First-principles data

We ran DD-PBE0 on HSE06 geometries on the W_Si defect in 4H-CSi (4H polytype, charge +1, spin 1/2, on the quasi-cubic site of Si, about Cs symmetry, nucleus: Si with 4 C at 1.88 to 1.89 Å, 3.18 Å from the atom with the most spin) and found that its site spin magnetisation (Voronoi-cell integration) is 0.024 electrons.
When Ge on Si's site next to interstitial Si in diamond cubic Si (space group Fd-3m) (charge +1, spin 1/2, about Cs symmetry, nucleus: Si with 3 Si at 2.37 to 2.39 Å and 1 Ge at 2.42 Å, 2.8 Å from the atom with the most spin) is calculated with DD-PBE0 on HSE06 geometries (remark: this charge is never the stable one), the site spin magnetisation (Voronoi-cell integration) is 0.013 electrons.
We ran PBEsol on HSE06 geometries on a nearest-neighbor N_O–N_O pair in α-quartz O2Si (space group P3221) (charge -1, spin 1/2, about C1 symmetry, nucleus: Si with 1 N at 1.63 Å and 3 O at 1.64 to 1.65 Å, 3.56 Å from the atom with the most spin) (remark: HSE06, which gave the structure, may spread the hole too far) and found that its site spin magnetisation (Voronoi-cell integration) is 0.013 electrons.
We ran hybrid DFT (HSE06) on a nearest-neighbor v_O–C_O pair in baddeleyite-type HfO2 (charge +1, spin 1/2, on the O site with 4 Hf at a mean 2.20 Å and the O site with 3 Hf at a mean 2.08 Å, about C1 symmetry, nucleus: Hf with 6 O at 2.05 to 2.23 Å and 1 C at 2.34 Å, 2.34 Å from the atom with the most spin) (remark: this charge is never the stable one) and found that its site spin magnetisation (Voronoi-cell integration) is 0.049 electrons, its atomic s spin population ρs (PAW sphere) is 0.002 electrons, its l = 1 component of the spin population in the atom's PAW sphere is 0.007 electrons and its d contribution to the site's PAW-sphere spin magnetisation is 0.029 electrons.
When the Si_i defect in beta-N4Si3 (space group P63/m) (charge -3, spin 1/2, about C3h symmetry, nucleus: Si with 4 N at 1.81 to 1.94 Å and 1 Si at 2.34 Å, 2.34 Å from the atom with the most spin, mean of 3 alike) is calculated with DD-PBE0 on HSE06 geometries, the site spin magnetisation (Voronoi-cell integration) is -0.005 electrons.